Relaxed structures from a DFT study of interstitial Hf at the 90° Shockley partial in Si (Fd-3m)

They can include metastable forms and reference structures, such as a clean host or a free molecule. Learned potentials proposed many of the starting structures, and made any amorphous part.

The defect in the dipole's cell (HfSi576), relaxed in r2SCAN:
577
Lattice="18.8433 -18.9121 -0.0004 21.0148 18.9121 -0.0003 0 0 15.3992" pbc="T T T"
Si 16.465 -12.99 0.04
Si 23.089 -12.999 0.047
Si 18.679 -12.209 0.038
Si 25.261 -12.164 0.043
Si 11.952 -9.822 0.027
Si 18.638 -9.85 0
Si 25.227 -9.831 -0.001
Si 7.477 -6.657 0.048
Si 9.707 -5.787 0.046
Si 30.832 3.473 0.019
Si 30.778 5.859 0.03
Si 32.996 6.704 0.036
Si 26.263 9.051 0.006
Si 21.788 9.844 -0.001
Si 28.501 9.856 0.03
Si 15.159 12.178 0.025
Si 21.754 12.205 0.033
Si 17.336 13.002 0.031
Si 23.97 12.99 0.044
Si 21.014 -16.158 0.094
Si 16.568 -15.35 0.075
Si 9.697 -3.372 0.068
Si 5.067 -2.754 0.104
Si 31.737 -2.807 0.051
Si 26.044 -0.471 0.092
Si 31.447 -0.45 0.141
Si 35.372 2.764 0.08
Si 8.653 2.893 0.131
Si 4.347 3.562 0.1
Si 17.238 15.356 0.073
Si 23.871 15.351 0.083
Si 19.417 16.159 0.082
Si 37.945 -0.395 0.165
Si 2.486 0.397 0.18
Si 35.685 0.404 0.2
Si 4.742 -0.398 0.255
Si 9.096 0.615 0.534
Si 11.365 0.627 1.43
Si 28.012 -0.698 1.497
Si 15.744 -0.398 1.703
Si 26.351 -3.687 1.849
Si 19.887 -3.553 1.849
Si 13.147 -3.474 1.83
Si 28.536 -2.942 1.843
Si 22.117 -2.753 1.847
Si 15.446 -2.743 1.83
Si 22.375 -0.402 1.807
Si 18.005 0.39 1.773
Si 24.615 0.374 1.768
Si 18.283 2.739 1.831
Si 24.989 2.709 1.845
Si 11.782 2.909 1.79
Si 27.308 3.431 1.826
Si 13.997 3.595 1.811
Si 14.056 5.935 1.85
Si 21.934 -9.869 1.927
Si 15.299 -9.838 1.928
Si 28.519 -9.8 1.876
Si 17.528 -9.06 1.921
Si 24.126 -9.073 1.922
Si 30.725 -6.785 1.867
Si 17.555 -6.697 1.884
Si 24.124 -6.741 1.89
Si 26.323 -5.999 1.881
Si 13.085 -5.854 1.882
Si 19.784 -5.912 1.881
Si 32.891 -5.944 1.937
Si 20.518 3.54 1.851
Si 27.364 5.828 1.881
Si 20.633 5.9 1.877
Si 29.614 6.63 1.947
Si 16.262 6.703 1.871
Si 22.868 6.688 1.887
Si 9.69 6.796 1.868
Si 16.28 9.049 1.904
Si 22.901 9.053 1.918
Si 11.901 9.81 1.872
Si 25.133 9.84 1.932
Si 18.477 9.851 1.916
Si 17.701 -16.149 2.008
Si 19.897 -15.36 2.011
Si 13.104 -13.009 1.97
Si 19.787 -13.007 1.969
Si 15.33 -12.208 1.961
Si 21.983 -12.217 1.967
Si 10.82 -9.022 1.954
Si 10.828 -6.619 1.959
Si 6.319 -5.891 1.978
Si 32.819 -3.598 1.976
Si 6.246 -3.518 2.015
Si 34.966 -2.753 1.997
Si 8.467 -2.652 2.028
Si 31.967 2.694 1.997
Si 5.446 2.762 2.035
Si 34.196 3.532 1.996
Si 7.574 3.655 2.043
Si 7.513 5.986 1.974
Si 29.616 9.033 1.955
Si 18.437 12.207 1.95
Si 25.108 12.211 1.964
Si 20.637 12.997 1.961
Si 20.531 15.353 2
Si 22.73 16.144 2.014
Si 1.413 -0.407 2.096
Si 34.533 -0.413 2.11
Si 39.018 0.404 2.081
Si 32.203 0.331 2.225
Si 5.811 0.416 2.204
Si 8.091 -0.315 2.392
Si 12.379 -0.306 3.426
Si 27.796 0.334 3.586
Si 14.672 0.404 3.604
Si 12.025 -2.647 3.746
Si 19.066 -0.405 3.714
Si 25.56 -0.401 3.741
Si 21.313 0.401 3.734
Si 15 2.748 3.73
Si 10.78 3.757 3.74
Si 14.171 -9.051 3.848
Si 20.848 -9.063 3.847
Si 27.422 -9.069 3.811
Si 27.412 -6.754 3.802
Si 14.196 -6.67 3.811
Si 20.868 -6.706 3.814
Si 29.626 -6.057 3.781
Si 16.449 -5.906 3.804
Si 23.077 -5.909 3.811
Si 29.62 -3.751 3.756
Si 23.168 -3.555 3.782
Si 16.545 -3.543 3.763
Si 18.804 -2.758 3.77
Si 25.378 -2.766 3.762
Si 28.372 2.645 3.775
Si 21.615 2.75 3.767
Si 17.222 3.536 3.759
Si 23.884 3.536 3.766
Si 17.327 5.893 3.792
Si 23.98 5.898 3.805
Si 10.784 6.062 3.781
Si 13.002 6.741 3.779
Si 19.543 6.693 3.805
Si 26.238 6.655 3.808
Si 26.263 9.041 3.847
Si 13 9.062 3.798
Si 19.573 9.053 3.836
Si 15.192 9.849 3.826
Si 21.789 9.842 3.847
Si 21.016 -16.16 3.942
Si 16.562 -15.354 3.924
Si 16.462 -12.994 3.89
Si 23.087 -13.002 3.897
Si 18.676 -12.211 3.888
Si 25.259 -12.17 3.895
Si 11.932 -9.851 3.877
Si 18.636 -9.852 3.852
Si 25.223 -9.839 3.85
Si 7.476 -6.658 3.898
Si 9.706 -5.788 3.896
Si 9.696 -3.373 3.918
Si 31.745 -2.871 3.933
Si 35.364 2.759 3.928
Si 30.719 3.375 3.896
Si 4.348 3.559 3.949
Si 30.719 5.792 3.887
Si 32.952 6.662 3.889
Si 28.498 9.855 3.878
Si 15.152 12.189 3.857
Si 21.754 12.203 3.88
Si 17.332 13.004 3.876
Si 23.97 12.991 3.893
Si 17.228 15.358 3.916
Si 23.872 15.351 3.931
Si 19.408 16.158 3.926
Si 5.068 -2.754 3.952
Si 37.913 -0.399 3.989
Si 2.487 0.395 4.026
Si 35.637 0.394 4.018
Si 8.655 2.893 3.98
Si 4.744 -0.399 4.102
Si 31.248 -0.596 4.266
Si 9.099 0.615 4.383
Si 29.015 -0.635 5.279
Si 11.366 0.627 5.281
Si 15.742 -0.397 5.559
Si 18.002 0.392 5.635
Si 11.78 2.909 5.641
Si 28.521 -9.808 5.732
Si 30.725 -6.786 5.716
Si 17.552 -6.698 5.735
Si 24.153 -6.708 5.736
Si 13.084 -5.855 5.731
Si 19.781 -5.911 5.734
Si 26.357 -5.938 5.718
Si 19.882 -3.552 5.703
Si 26.406 -3.601 5.686
Si 13.147 -3.474 5.68
Si 28.62 -2.913 5.661
Si 22.112 -2.75 5.705
Si 15.446 -2.743 5.682
Si 22.344 -0.396 5.678
Si 24.572 0.408 5.673
Si 18.292 2.741 5.681
Si 24.96 2.745 5.703
Si 20.533 3.542 5.697
Si 27.263 3.487 5.698
Si 13.994 3.595 5.662
Si 14.056 5.934 5.7
Si 20.638 5.902 5.727
Si 27.339 5.863 5.743
Si 16.261 6.706 5.717
Si 22.873 6.69 5.736
Si 9.691 6.79 5.721
Si 16.279 9.052 5.746
Si 11.901 9.808 5.723
Si 13.099 -13.016 5.816
Si 19.793 -13.001 5.817
Si 15.325 -12.212 5.808
Si 21.989 -12.208 5.815
Si 21.946 -9.855 5.776
Si 15.296 -9.842 5.777
Si 17.526 -9.061 5.771
Si 24.141 -9.05 5.77
Si 10.817 -9.025 5.804
Si 10.827 -6.621 5.808
Si 32.904 -5.976 5.795
Si 6.319 -5.891 5.827
Si 32.84 -3.644 5.842
Si 31.964 2.664 5.842
Si 34.188 3.525 5.841
Si 7.513 5.984 5.825
Si 29.599 6.63 5.801
Si 29.612 9.033 5.803
Si 22.903 9.054 5.768
Si 25.136 9.835 5.777
Si 18.478 9.851 5.763
Si 18.436 12.206 5.795
Si 25.109 12.207 5.811
Si 20.636 12.998 5.807
Si 20.532 15.354 5.843
Si 17.706 -16.148 5.851
Si 19.902 -15.357 5.857
Si 6.246 -3.519 5.864
Si 34.976 -2.761 5.852
Si 8.467 -2.652 5.877
Si 1.405 -0.409 5.933
Si 39.006 0.401 5.908
Si 5.447 2.761 5.884
Si 7.574 3.654 5.893
Si 22.731 16.143 5.86
Si 34.603 -0.413 5.984
Si 5.815 0.415 6.05
Si 32.315 0.316 6.119
Si 8.093 -0.315 6.24
Si 12.378 -0.305 7.279
Si 28.038 0.314 7.292
Si 25.745 -0.404 7.5
Si 14.672 0.405 7.46
Si 27.415 -6.732 7.647
Si 29.634 -6.053 7.635
Si 29.637 -3.746 7.606
Si 16.545 -3.542 7.615
Si 23.192 -3.54 7.627
Si 18.803 -2.757 7.624
Si 25.412 -2.747 7.608
Si 12.024 -2.646 7.596
Si 19.067 -0.404 7.578
Si 21.315 0.403 7.61
Si 15.002 2.75 7.58
Si 28.412 2.653 7.594
Si 21.612 2.753 7.628
Si 17.225 3.539 7.606
Si 23.876 3.547 7.635
Si 10.778 3.754 7.593
Si 17.328 5.897 7.641
Si 10.784 6.058 7.634
Si 13.002 6.739 7.63
Si 13.001 9.06 7.648
Si 16.468 -12.99 7.735
Si 23.09 -12.999 7.746
Si 18.681 -12.205 7.735
Si 25.262 -12.166 7.743
Si 11.935 -9.846 7.726
Si 18.642 -9.846 7.699
Si 25.227 -9.833 7.699
Si 20.855 -9.055 7.695
Si 27.421 -9.053 7.657
Si 14.173 -9.048 7.697
Si 7.476 -6.656 7.747
Si 14.196 -6.668 7.661
Si 20.88 -6.698 7.661
Si 16.449 -5.905 7.655
Si 23.093 -5.896 7.657
Si 9.706 -5.787 7.745
Si 30.743 3.388 7.739
Si 30.73 5.802 7.73
Si 23.976 5.909 7.665
Si 19.545 6.693 7.655
Si 26.231 6.675 7.673
Si 32.96 6.668 7.736
Si 19.573 9.052 7.685
Si 26.26 9.055 7.704
Si 15.199 9.834 7.679
Si 21.789 9.845 7.695
Si 28.498 9.859 7.728
Si 15.166 12.167 7.712
Si 21.753 12.205 7.728
Si 17.34 12.998 7.726
Si 23.971 12.986 7.741
Si 21.018 -16.158 7.788
Si 16.574 -15.349 7.766
Si 9.696 -3.372 7.767
Si 31.775 -2.896 7.79
Si 5.068 -2.755 7.799
Si 37.955 -0.397 7.844
Si 35.381 2.761 7.767
Si 8.652 2.892 7.832
Si 4.349 3.562 7.797
Si 23.873 15.347 7.778
Si 17.244 15.35 7.765
Si 19.421 16.156 7.775
Si 4.745 -0.399 7.944
Si 2.491 0.397 7.861
Si 35.7 0.403 7.875
Si 31.356 -0.609 8.134
Si 9.093 0.614 8.235
Si 29.104 -0.638 9.112
Si 11.36 0.626 9.132
Si 15.745 -0.397 9.414
Si 26.413 -3.579 9.549
Si 13.146 -3.472 9.53
Si 19.899 -3.546 9.548
Si 28.635 -2.904 9.517
Si 15.446 -2.742 9.533
Si 22.448 -0.397 9.505
Si 18.008 0.393 9.494
Si 24.723 0.401 9.46
Si 18.287 2.743 9.532
Si 25.004 2.746 9.545
Si 11.781 2.907 9.491
Si 27.302 3.477 9.529
Si 13.995 3.598 9.512
Si 21.95 -9.85 9.625
Si 15.303 -9.834 9.625
Si 28.52 -9.799 9.578
Si 17.533 -9.055 9.619
Si 24.145 -9.044 9.619
Si 30.734 -6.787 9.568
Si 17.56 -6.693 9.583
Si 24.159 -6.701 9.586
Si 32.919 -5.992 9.645
Si 13.085 -5.852 9.581
Si 19.792 -5.906 9.582
Si 26.362 -5.921 9.57
Si 22.136 -2.745 9.551
Si 20.525 3.544 9.553
Si 14.056 5.937 9.552
Si 20.635 5.904 9.581
Si 27.359 5.856 9.585
Si 29.614 6.638 9.646
Si 16.262 6.704 9.57
Si 22.868 6.7 9.59
Si 9.689 6.797 9.569
Si 16.281 9.049 9.604
Si 22.899 9.061 9.621
Si 11.903 9.809 9.572
Si 18.48 9.848 9.614
Si 25.134 9.837 9.635
Si 18.442 12.202 9.646
Si 17.715 -16.143 9.697
Si 19.908 -15.351 9.705
Si 13.113 -13.006 9.661
Si 19.798 -12.997 9.665
Si 15.337 -12.204 9.655
Si 21.993 -12.203 9.664
Si 10.821 -9.019 9.652
Si 10.828 -6.617 9.657
Si 6.318 -5.889 9.677
Si 32.872 -3.664 9.691
Si 6.244 -3.517 9.714
Si 34.998 -2.763 9.699
Si 8.465 -2.651 9.727
Si 32.003 2.678 9.676
Si 5.443 2.763 9.734
Si 34.218 3.536 9.679
Si 7.572 3.655 9.743
Si 7.512 5.987 9.675
Si 29.617 9.039 9.651
Si 25.108 12.21 9.666
Si 20.641 12.994 9.659
Si 20.538 15.35 9.695
Si 22.736 16.143 9.709
Si 1.434 -0.406 9.779
Si 34.664 -0.409 9.827
Si 39.054 0.41 9.75
Si 5.804 0.415 9.901
Si 32.399 0.341 9.958
Si 8.085 -0.315 10.091
Si 12.373 -0.305 11.127
Si 28.122 0.351 11.082
Si 14.664 0.406 11.306
Si 12.023 -2.646 11.446
Si 25.773 -0.452 11.355
Si 19.112 -0.405 11.418
Si 21.387 0.4 11.438
Si 15.001 2.749 11.43
Si 28.531 2.723 11.412
Si 10.778 3.756 11.44
Si 18.643 -9.847 11.549
Si 25.228 -9.829 11.549
Si 20.854 -9.06 11.545
Si 14.183 -9.036 11.546
Si 27.422 -9.046 11.506
Si 14.204 -6.658 11.509
Si 20.876 -6.707 11.511
Si 27.418 -6.724 11.497
Si 29.639 -6.05 11.484
Si 16.457 -5.899 11.502
Si 23.086 -5.911 11.509
Si 29.661 -3.745 11.452
Si 23.181 -3.565 11.479
Si 16.553 -3.537 11.461
Si 18.815 -2.755 11.468
Si 25.388 -2.765 11.481
Si 21.63 2.754 11.47
Si 17.223 3.54 11.458
Si 23.887 3.545 11.461
Si 17.326 5.897 11.493
Si 23.981 5.906 11.507
Si 10.783 6.061 11.481
Si 13 6.745 11.482
Si 19.543 6.696 11.507
Si 26.24 6.656 11.516
Si 12.999 9.068 11.503
Si 19.572 9.055 11.538
Si 15.198 9.837 11.535
Si 21.015 -16.157 11.642
Si 16.586 -15.342 11.616
Si 16.475 -12.984 11.584
Si 23.089 -12.997 11.597
Si 18.686 -12.203 11.584
Si 25.261 -12.163 11.593
Si 11.948 -9.828 11.574
Si 7.476 -6.654 11.597
Si 9.706 -5.786 11.594
Si 9.694 -3.371 11.617
Si 31.804 -2.899 11.62
Si 35.397 2.77 11.613
Si 30.817 3.435 11.579
Si 4.347 3.562 11.649
Si 30.762 5.832 11.573
Si 32.985 6.693 11.582
Si 26.267 9.044 11.557
Si 21.788 9.845 11.551
Si 28.501 9.861 11.576
Si 15.167 12.171 11.574
Si 21.753 12.206 11.583
Si 17.345 12.993 11.577
Si 23.969 12.991 11.595
Si 17.251 15.343 11.616
Si 23.871 15.352 11.632
Si 19.428 16.154 11.625
Si 5.067 -2.753 11.652
Si 38.008 -0.394 11.677
Si 2.483 0.397 11.726
Si 35.785 0.42 11.692
Si 8.652 2.893 11.68
Si 4.74 -0.397 11.803
Si 31.421 -0.603 11.915
Si 9.091 0.615 12.084
Si 29.252 -0.677 12.984
Si 11.359 0.627 12.981
Si 15.747 -0.397 13.25
Si 18.012 0.392 13.32
Si 24.651 0.374 13.341
Si 11.779 2.908 13.34
Si 28.521 -9.798 13.426
Si 30.725 -6.768 13.43
Si 17.557 -6.696 13.433
Si 24.163 -6.7 13.438
Si 13.088 -5.85 13.43
Si 19.785 -5.916 13.431
Si 26.365 -5.913 13.42
Si 19.885 -3.56 13.398
Si 26.419 -3.571 13.41
Si 13.149 -3.471 13.378
Si 28.649 -2.906 13.362
Si 22.121 -2.784 13.406
Si 15.449 -2.741 13.378
Si 22.419 -0.44 13.379
Hf 27.168 0.976 13.41
Si 18.295 2.741 13.377
Si 24.9 2.734 13.404
Si 20.535 3.543 13.395
Si 27.376 3.532 13.351
Si 13.993 3.596 13.361
Si 14.055 5.935 13.4
Si 20.637 5.902 13.427
Si 16.261 6.705 13.422
Si 22.873 6.688 13.438
Si 9.69 6.797 13.417
Si 11.9 9.823 13.427
Si 13.126 -12.988 13.511
Si 19.794 -12.998 13.518
Si 15.346 -12.195 13.505
Si 21.991 -12.204 13.516
Si 21.949 -9.851 13.476
Si 15.306 -9.829 13.475
Si 17.534 -9.056 13.469
Si 10.827 -9.015 13.502
Si 24.145 -9.043 13.47
Si 10.83 -6.614 13.507
Si 32.911 -5.973 13.503
Si 6.319 -5.89 13.528
Si 34.995 -2.769 13.543
Si 32.036 2.705 13.515
Si 34.239 3.558 13.53
Si 27.37 5.898 13.463
Si 7.513 5.987 13.524
Si 29.639 6.648 13.495
Si 29.62 9.048 13.5
Si 16.28 9.05 13.457
Si 22.902 9.053 13.471
Si 25.135 9.836 13.483
Si 18.478 9.851 13.467
Si 18.439 12.206 13.503
Si 25.109 12.209 13.514
Si 20.638 12.999 13.513
Si 17.706 -16.145 13.556
Si 19.902 -15.354 13.56
Si 32.851 -3.64 13.556
Si 6.245 -3.518 13.566
Si 8.465 -2.652 13.578
Si 1.415 -0.405 13.647
Si 34.765 -0.405 13.619
Si 39.022 0.406 13.631
Si 5.444 2.763 13.585
Si 7.573 3.656 13.593
Si 20.534 15.355 13.551
Si 22.732 16.146 13.564
Si 32.561 0.382 13.681
Si 5.808 0.416 13.754
Si 8.087 -0.315 13.942
Si 12.378 -0.305 14.974
Si 29.217 0.319 15.213
Si 14.672 0.405 15.15
Si 27.415 -6.728 15.346
Si 29.629 -6.019 15.349
Si 29.619 -3.703 15.336
Si 23.189 -3.561 15.333
Si 16.548 -3.54 15.311
Si 18.807 -2.759 15.318
Si 25.391 -2.75 15.335
Si 12.025 -2.646 15.295
Si 19.077 -0.409 15.252
Si 21.33 0.399 15.283
Si 28.589 2.649 15.339
Si 15.003 2.749 15.276
Si 21.607 2.75 15.325
Si 17.226 3.537 15.304
Si 10.778 3.757 15.29
Si 17.328 5.894 15.341
Si 10.783 6.061 15.33
Si 13.001 6.742 15.329
Si 13 9.063 15.348
Si 20.85 -9.063 15.396
Si 14.186 -9.033 15.397
Si 27.424 -9.049 15.353
Si 14.203 -6.658 15.36
Si 20.874 -6.707 15.36
Si 16.455 -5.901 15.352
Si 23.084 -5.91 15.358
Si 23.864 3.523 15.352
Si 23.976 5.889 15.359
Si 19.544 6.694 15.355
Si 26.227 6.666 15.39
Si 19.573 9.053 15.387
Si 15.195 9.841 15.385
